Calculated properties

Fm-3m PbSe(100) on Fm-3m HfO2(111)
functional: r²SCAN+rVV10 with HSE06 band edges
remark: this method missed its lab check
conduction offset (film less substrate): -2.47 eV